Task: estimate the r2SCAN+rVV10 result for Mg2SeS (space group I-42d).
Answer: total magnetic moment per atom 0.00 Bohr magnetons per atom

Q: What does r2SCAN give for BaSnO3 (space group R-3)?
A: The total magnetic moment per atom is 0.00 Bohr magnetons per atom.

Q: What does r2SCAN give for PdPt₈Sn₇S₈ (space group P1)?
A: The total magnetic moment per atom is 0.00 Bohr magnetons per atom.

Task: estimate the r2SCAN+rVV10 result for Nb₂Se (space group P4/nmm).
Answer: total magnetic moment per atom 0.00 Bohr magnetons per atom

Task: estimate the HSE06 result for Mg3HgS4 (space group I-42m).
Answer: total magnetic moment per atom 0.00 Bohr magnetons per atom

Task: estimate the r2SCAN result for Sr2La8ZrSi5O26 (space group P1).
Answer: total magnetic moment per atom 0.00 Bohr magnetons per atom

Q: What does r2SCAN give for L12 ScPd₃?
A: The total magnetic moment per atom is 0.00 Bohr magnetons per atom.

Task: estimate the r2SCANh result for BaBi2O6 (space group P-31m).
Answer: total magnetic moment per atom 0.00 Bohr magnetons per atom

Task: estimate the r2SCAN+rVV10 result for Ge₅Te₇ (space group C2/m).
Answer: total magnetic moment per atom 0.00 Bohr magnetons per atom

Q: What does r2SCAN give for Zr2RuRh (space group Fm-3m)?
A: The total magnetic moment per atom is 0.00 Bohr magnetons per atom.

Task: estimate the r2SCAN result for W₂MnB₂ (space group P4/mbm).
Answer: total magnetic moment per atom 0.00 Bohr magnetons per atom

Q: What does r2SCAN give for delafossite CuInO₂ (space group R-3m)?
A: The total magnetic moment per atom is 0.00 Bohr magnetons per atom.

Task: estimate the r2SCAN+rVV10 result for stannite Cu₂CdSiTe₄.
Answer: total magnetic moment per atom 0.00 Bohr magnetons per atom

Q: What does r2SCAN+U give for Cu₂MgV₂O₈ (space group P-1)?
A: The total magnetic moment per atom is 0.00 Bohr magnetons per atom.

Q: What does r2SCAN give for NaBaYF₆ (space group P3)?
A: The total magnetic moment per atom is 0.00 Bohr magnetons per atom.

Task: estimate the r2SCAN result for Pd₅Ag₂Sb (space group I4/mmm).
Answer: total magnetic moment per atom 0.00 Bohr magnetons per atom

Task: estimate the r2SCAN result for RaCrO₄ (space group I4₁/a).
Answer: total magnetic moment per atom 0.00 Bohr magnetons per atom

Task: estimate the r2SCAN result for CuScW₂O₈ (space group C2/c).
Answer: total magnetic moment per atom 0.00 Bohr magnetons per atom

Q: What does HSE06 give for La₁₅ScGa₁₆O₄₈ (space group R32)?
A: The total magnetic moment per atom is 0.00 Bohr magnetons per atom.

Task: estimate the r2SCAN result for GdCo₂Ni₂B (space group Cmmm).
Answer: total magnetic moment per atom 0.78 Bohr magnetons per atom

Q: What does r2SCAN give for TiWSi (space group P-62m)?
A: The total magnetic moment per atom is 0.00 Bohr magnetons per atom.

Q: What does r2SCAN give for YFe2Ge2 (space group I4/mmm)?
A: The total magnetic moment per atom is 1.06 Bohr magnetons per atom.

Task: estimate the r2SCAN result for Ba24Sr11ZrO36 (space group Pmmm).
Answer: total magnetic moment per atom 0.00 Bohr magnetons per atom

Task: estimate the r2SCAN+rVV10 result for Sr₂MgTi₃O₉ (space group P4/mmm).
Answer: total magnetic moment per atom 0.00 Bohr magnetons per atom